Computed values

The reaction SiH2Cl2(g) → SiH2Cl* + Cl* (dissociative adsorption; SiH2Cl goes to the Ge atom and Cl to the Sn atom) at neighbouring atoms of two dimers in one row (bare Ge and bare Sn) on otherwise H-terminated Ge(001)-(2×1) (2.56 nm² cell) was studied in r2SCAN+rVV10, where its d(Si–Ge) at the TS (bond formed) equals 2.83 Å, its d(Cl–Sn) at the TS (bond formed) equals 2.85 Å, its R(Si-Cl) in the transition-state geometry, bond broken equals 2.18 Å and its lower bound on the size of the imaginary frequency along the reaction coordinate at the TS equals 102 1/cm.